Calculated properties

DFT-PBE predicts that the (211) surface of CaLa3 [Pm-3m] has a specific surface energy of 0.76 J/m2.